Simulation summary

## yttrium scandium indium nitride (YScIn2N4) (P4mm, No. 99), (110) surface, d_slab = 4.7 Å
HSE12s results
ionization potential: 4.15 eV

## sodium calcium phosphide (NaCaP) (F-43m, No. 216), (110) surface, d_slab = 4.7 Å
sX-LDA results
ionization potential: 3.95 eV

## (11-20)-oriented Ga3NPSb surface (P3m1, No. 156), d_slab = 7.5 Å
r2SCAN+SOC results
ionization potential: 4.92 eV

## YScAl2N4 (R3m), (11-20) surface, 4.7 Å film
rev-vdW-DF2 results
ionization potential: 4.02 eV

## CsInBiH (P3m1), (11-20) surface, 4.8 Å film
r²SCAN results
ionization potential: 3.86 eV

## magnesium zinc telluride (MgZnTe2) (Pnma, No. 62), (001) surface, d_slab = 11.5 Å
HSE06 results
ionization potential: 5.39 eV

## scandium indium aluminum nitride (Sc2InAl2N5) (Imm2, No. 44), (010) surface, d_slab = 6.6 Å
r2SCAN+D3(BJ)-ATM results
ionization potential: 4.24 eV

## (110)-oriented zircon scandium vanadate surface, d_slab = 4.8 Å
PBEsol results
ionization potential: 7.79 eV

## HfVO4 (P2/c), (010) surface, 15.3 Å film
r²SCAN results
ionization potential: 5.67 eV

## (100)-oriented In3P2As surface (C2, No. 5), d_slab = 18.9 Å
r²SCAN results
ionization potential: 5.25 eV

## Sn3TiS7Se (Pm, No. 6), free-standing 2D crystal, thickness 1 layer
TM results
ionization potential: 6.20 eV

## (11-20)-oriented Cd3Mg2S3Te2 surface (R3m, No. 160), d_slab = 8.5 Å
PBEsol results
ionization potential: 5.59 eV